DFT results

crystal & symmetry & functional & remark & formation energy referenced to the R-3m phases of YAgSeTe and YAgSTe [meV/atom] \\
\hline
Y2Ag2SeSTe2 & Cm & r²SCAN+D3(BJ) & - & 8.795 \\
Y₄Ag₄Se₃STe₄ & Pm & B3LYP & doubtful: it includes the strain energy of another functional's geometry & 3.029 \\
Y4Ag4SeS3Te4 & Pm & B3LYP & doubtful: it includes the strain energy of another functional's geometry & 3.157 \\